Crystal & Case & Method & Remark & Result \\
\hline
O$_2$ precursor or reactant on an unpassivated monoclinic WO$_3$(001) surface & intact molecule, surface coverage 0.92 nm^-2 & RPBE-D3//r2SCAN+rVV10 & not checked against measurements & adsorption energy E$_{ads}$ (negative = exothermic) -0.12 eV \\
Si(100)-(2×1), with one H on each dimer atom & one impact of a neutral 25 eV H atom, incident along the normal, on a line that passes 1.92 Å from Si 1.2 Å below the top and 0.14 Å from Si 2.5 Å below the top, slab at 0 K, at the moment of the greatest force on the projectile & r2SCAN molecular dynamics & the pseudopotentials make the closest collision's repulsion too low; one trajectory, not a mean & distance r from the incident particle to the nearest Si atom 0.69 Å; instantaneous penetration depth of the projectile from the topmost host atom (negative above it) 1.79 Å; projectile kinetic energy E$_k$ 1.74 eV \\
the reaction TaF* → Ta* + F* on Si-terminated TaSi2(10-12) precovered with 3.9 Cl per nm² & 1.53 nm² cell & r2SCAN+rVV10//rev-vdW-DF2 & this method puts whole depositions too far uphill; an adsorbed state may be short-lived & reaction energy at infinite separation of the adsorbed species 1.30 eV \\
amorphous HfO$_2$ with 6.7 OH groups/nm² & C atom (bonded to 2 H and O, and to O of the surface) of intact adsorbed HCHO, at a coverage of 0.84/nm² & PBEsol ΔSCF on r2SCAN+rVV10 geometries & not checked against measurements; one small patch, and a learned potential made the glass; at best metastable, as a reacted form is lower; a bond of the surface opens & shift in C 1s binding energy from that of C bonded to 2 H and O in HCHO vapor -1.63 eV \\